Boltzmann equation in r2SCAN+rVV10, with Al's mass set to 69.7 gives Al2Ge4O10(O2) in P-1 (temperature: 300, grain: 20, mass of: Al, mass: 69.7) a mean lattice thermal conductivity in grains of 20 nm at 300 K by the Boltzmann equation in r2SCAN, with one element's mass changed of 4.60 W/(m K). Boltzmann equation in r2SCAN, with Hg's mass set to 65.4 gives Hg3BeS4 in I-42m (temperature: 300, grain: 20, mass of: Hg, mass: 65.4) a mean lattice thermal conductivity in grains of 20 nm at 300 K by the Boltzmann equation in r2SCAN, with one element's mass changed of 0.65 W/(m K).